First-principles data

DFT (r2SCAN) run on WCoCaBaO6 in F-43m, #216 (remark: doubtful: the cell and its end members may not have kept one structure) finished: ΔE_mix vs. Fm-3m Ba2CoWO6 and Fm-3m Ca2CoWO6 = 18.50 meV/atom